Simulation summary

DFT (PBEsol) run on Ba2O6TiZr (Fm-3m), neutral interstitial barium, 30-atom supercell, referenced to the pure elements (remark: doubtful) finished: formation energy E_f = 9.8 eV
PBEsol+D3(BJ) run on ordered In0.5Ga0.5N (R3m), neutral indium vacancy, periodic cell with 28 atoms finished: total spin magnetic moment of the cell = 3.001 μB, maximum local spin moment = 0.485 μB
DFT-LDA run on InAlO3 (R32) finished: computed band gap = 2.2 eV
DFT-LDA run on YTiGe (P4/nmm), (100) surface, 8.0 Å film finished: DOS within ~0.2 eV of EF = 1.292 states/eV per atom
DFT (PBEsol) run on B2InMn2 (Cmmm) finished: computed band gap = 0.0 eV
r2SCAN meta-GGA run on Fe2O6RuSc (R3), neutral oxygen vacancy (site 2 of 2), periodic cell with 40 atoms (remark: doubtful: the average over energy may be far from the value at the Fermi level itself, and can even change the other way) finished: DOS within ~0.4 eV of EF = 0.273 states/eV per atom, spin polarization near the Fermi level = -42.69 %
HSE06 hybrid DFT run on Al3As2Sb (I-4m2), (100) surface, 8.3 Å film finished: computed band gap = 1.5 eV
HSE06@PBE run on GaIn3S2Se2 (P3m1), with +1.5% equibiaxial strain applied parallel to (0001) finished: computed maximum gap around the Fermi energy = 0.560 eV, computed occupied-unoccupied gap = 0.560 eV
MACE-MPA-0 (machine-learned potential) run on ReCoSi2 (P21) finished: Hill shear modulus = 120.1 GPa, Young's modulus (Voigt–Reuss–Hill average) = 307.7 GPa
DFT (PBE) run on AuIn2 (Fm-3m), (110) surface, t_film = 7.1 Å finished: mean nearest-neighbour distance = 2.877 angstrom, separation of the film's two opposite outermost atomic planes = 4.969 angstrom, shortest nearest-neighbor distance = 2.840 angstrom
r2SCAN meta-GGA run on Nb4Ta3W (Pmmm) finished: ρ_calc = 12.86 g/cm3, mean nearest-neighbour distance = 2.823 angstrom, a = 3.278 angstrom, unit-cell edge length b = 4.655 angstrom, lattice parameter c = 9.292 angstrom, average distance from W to its 8 nearest neighbors = 2.823 angstrom
DFT (PBEsol) run on AsGaInP (Pm) finished: mean atomic volume = 24 A^3/atom
DFT (PBEsol) run on CsCl-type caesium auride, (110) surface, t_film = 15.5 Å finished: CBM depth below vacuum = 2.6 eV; vs expt.: CsAu (Pm-3m): electron affinity 1.5 eV
DFT (PBEsol) run on GaNi2Sb (Pmn21) finished: ΔEf = -0.3 eV per atom
DFT (PBEsol) run on HfO2 (Pbca), (001) surface, 5.0 Å film finished: ionization potential (IP) = 7.4 eV
HSE06@PBE run on Al3N4Y (C2/m) finished: computed direct band gap = 3.488 eV